First-principles data

SrAuAg2 (space group R3m); PET-OMat-S (machine-learned potential); formation energy per atom: -0.37 eV atom⁻¹
TaSr2N3 (space group No. 15); SCAN (remark: doubtful: it includes the strain energy of another functional's geometry); formation energy per atom: -1.39 eV atom⁻¹
SnAuCu (space group No. 139); LDA; formation energy per atom: -0.08 eV atom⁻¹
Al2Ga3BAs6 (space group No. 8); HSE06; formation energy per atom: -0.37 eV atom⁻¹
Ca2AgCu3P4 (space group P-4m2); PBEsol+D3(BJ); formation energy per atom: -0.57 eV atom⁻¹
SnAuBa (space group No. 44); PET-OMat-S (machine-learned potential); formation energy per atom: -0.73 eV atom⁻¹
Hf2ZrSn2S10 (space group Cm), sheet, 1 layer; r²SCAN+D3(BJ); formation energy per atom: -1.25 eV atom⁻¹
ScOCl (space group Pmmn), sheet, 1 layer; SevenNet-l3i5+D3(BJ) (machine-learned potential); formation energy per atom: -3.02 eV atom⁻¹
ilmenite-type NbLiO3; optB88-vdW; formation energy per atom: -2.87 eV atom⁻¹; vs measured: NbLiO3 (hexagonal, R3c): formation enthalpy -1365.2 kJ/mol (298 K)
Co9Ir (space group No. 187); HSE06 (remark: doubtful: the cell isn't fully relaxed); formation energy per atom: -0.11 eV atom⁻¹
Zr3Nb2N5 (space group C2/m); BEEF-vdW (remark: doubtful: it includes the strain energy of another functional's geometry); formation energy per atom: -1.39 eV atom⁻¹
Mo3S2Se3Te (space group No. 8); rev-vdW-DF2 (remark: doubtful: it includes the strain energy of another functional's geometry); formation energy per atom: -0.69 eV atom⁻¹
ordered Sr0.5Ca0.5O (space group No. 141); vdW-DF-C09; formation energy per atom: -3.20 eV atom⁻¹
MoNbSe4 (space group No. 51); r²SCAN+rVV10; formation energy per atom: -0.86 eV atom⁻¹
Ga6InAlAs2Sb6 (space group No. 8); PBEsol; formation energy per atom: -0.11 eV atom⁻¹
Sr2Sb2O4BrCl (space group No. 6); HSE06; formation energy per atom: -2.11 eV atom⁻¹
Al3BAs4 (space group No. 8); GAM; formation energy per atom: 0.28 eV atom⁻¹
RhSrO6I (space group No. 149); r²SCAN+rVV10; formation energy per atom: -1.40 eV atom⁻¹
Al5Ni2Ti (space group No. 139); LDA (remark: doubtful: it includes the strain energy of another functional's geometry); formation energy per atom: -0.58 eV atom⁻¹
Rh2NiGa3 (space group P4/mmm); r2SCAN; formation energy per atom: -0.59 eV atom⁻¹
Ca3Ga2Ge4 (space group C2/m); LDA (remark: doubtful: it includes the strain energy of another functional's geometry); formation energy per atom: -0.52 eV atom⁻¹
InNa4Br5 (space group No. 87); SevenNet-l3i5 (machine-learned potential); formation energy per atom: -1.46 eV atom⁻¹
RuMo2V3 (space group No. 123); PBEsol; formation energy per atom: -0.20 eV atom⁻¹
Zr4AsN3 (space group No. 221); r2SCAN; formation energy per atom: -1.27 eV atom⁻¹